compound	symmetry	system	theory	remark	substitution energy [eV]
orthorhombic ordered Zr0.5Ti0.5Si	Pmc2_1, no. 26	point defect In_Si (next to 2 Si, 3 Ti and 4 Zr), site fraction 1/16	DFT-PBEsol	-	2.24
trigonal Pb3S2Se	P-3m1, no. 164	point defect As_S, site fraction 1/8	optB86b-vdW	doubtful: it includes the strain energy of another functional's geometry	1.84
cubic Rb2SbCl6	Fm-3m, no. 225	point defect S_Cl, site fraction 1/24	DFT-PBEsol	-	1.66
Pd2Si	P31m	Al substituting for Si (site 2 of 2), 1 in 9	PET-MAD-S 1.6 (machine-learned potential)	-	-0.20
monoclinic Ge5Si	Cm, no. 8	point defect In_Ge (next to 2 Ge and 2 Si), biaxial ε∥ = +1% on (001), doping level 1/25	DFT-PBEsol	doubtful	0.60
hexagonal-diamond Ge	P63/mmc	Si substituting for Ge, 1 in 36	DFT-PBEsol	-	0.08
rhombohedral TiTaCN	R3m, no. 160	point defect O_N, site fraction 1/7	DFT-PBEsol	-	-1.41
InCu3O2	R-3m	Mg substituting for Cu, 1 in 12	DFT-PBE	-	-1.32
YSc2N3	P-3m1	C substituting for N (next to 3 Sc and 3 Y), 1 in 12	DFT-PBEsol	-	4.17
tetragonal ordered In0.5Ga0.5N	I-42d, no. 122	point defect Cd_Ga, site fraction 1/8	DFT-PBEsol	-	3.53
tetragonal Pd5GaAs	P4/mmm, no. 123	point defect Ge_Ga, site fraction 1/4	PET-OMAD-S (machine-learned potential)	-	0.60
AuAgTe4	P2/c	Pb substituting for Ag, 1 in 4	SevenNet-l3i5 (machine-learned potential)	-	-0.05
TiNbRu2	Fm-3m	Ag substituting for Ru, 1 in 16	DFT (r2SCAN)	doubtful: it includes the strain energy of another functional's geometry	1.88
tantalum disulfide	-	point defect Bi_Ta in a sheet, in-plane biaxial strain ε = +4%, substitution fraction 1/12	DFT-PBEsol	doubtful: it includes the strain energy of another functional's geometry	2.29
Hf2ZrC3	P-3m1	Cl substituting for C (next to 3 Hf and 3 Zr), 1 in 12	PET-MAD-S 1.6 (machine-learned potential)	-	-0.03
δ-Pd2Al3	P-3m1, no. 164	point defect Ni_Pd, site fraction 1/12	MS2	doubtful: it includes the strain energy of another functional's geometry	0.65